DFT results

Compound & Space group & System & Theory & Result \\
\hline
Cu2Sn3SiN4 & P21 & - & r2SCAN+rVV10 & E_form -0.21 eV/atom \\
Cu2Au2O3 & I41/amd & - & r2SCAN+rVV10 & shear modulus G 27.6 GPa; Young modulus 77.9 GPa \\
Fe8NiRh7 & Pm-3m & - & DFT (r2SCAN) & B0 209 GPa \\
rhombohedral Ag4 Fe2 Mo3 O14 & R3m, #160 & - & r2SCAN+U & atomic volume 14.1 Å³/atom \\
triclinic Ca2 Se4 Ti1 & P1, #1 & - & DFT (r2SCAN) & atomic volume 25.7 Å³/atom \\
cubic Ni1 O2 Zn1 & Fd-3m, #227 & - & r2SCAN+U & atomic volume 9.4 Å³/atom \\
triclinic Cs1 Fe12 O48 Si16 & P1, #1 & - & r2SCAN+U+rVV10 & theoretical density 3.41 g/cc; formation energy ΔEcp relative to the most competing phases 34 meV/atom \\
CaY2S4 & I-4m2 & (100) surface & r2SCAN+rVV10 & ionisation energy 4.88 eV \\
tetragonal As2 Si1 Sr1 & I-42d, #122 & - & DFT (r2SCAN) & theoretical band gap 1.16 eV \\
monoclinic K1 Ni2 O6 Sr2 & C2/c, #15 & - & r2SCANh & net spin moment 0.00 μB/atom \\
trigonal Mn1 O6 Ru2 & P-31m, #162 & - & r2SCAN+U, by a search for non-collinear orders & net magnetic moment (non-collinear calculation) 1.00 μB per formula unit \\
orthorhombic ordered Sn0.5Ge0.5O2 & Pbcn, #60 & - & r2SCAN+rVV10 & atomic volume 10.5 Å³/atom \\